First-principles data

Calculations on zinc-blende ZnSe (F-43m) with HSE06 yield a calculated largest energy gap near the Fermi level of 2.422 eV and a calculated energy gap between occupied and unoccupied states of 2.422 eV. Measurements on it find a band gap of 2.7 eV (bulk).